amorphous Ga-Zn oxide (Ga:Zn = 1:1), Zn atom (with a share of the trapped electrons; neighbours O at 2.00, 2.03 and 2.03 Å; nearest metal Ga at 2.36 Å; 2.88 Å from the defect) at interstitial H (charge -1; as a hydroxyl; nearest metals Ga at 2.5 Å, Ga at 2.6 Å, Zn at 2.6 Å, Zn at 2.9 Å and Zn at 3.4 Å) by HSE06 ΔSCF on r²SCAN geometries (remark: not checked against measurements; a learned potential made the glass; metals trap two of the electrons; includes a lasting rearrangement of the glass; without the cell's charged background, about 0.2 eV higher per unit of positive charge) -> EB(Zn 2p) − ⟨EB(Zn 2p, defect-free film)⟩ -0.38 eV
a-InGaZnO (In:Ga:Zn = 1:4:1), Ga atom (bonded to 5 O at 1.85 to 2.15 Å), pristine structure from quench run 5 by DFT-r2SCAN (remark: such values missed their lab check; a learned potential made the glass) -> ⁷¹Ga QCC (C_Q) 13.2 MHz, ηQ 0.86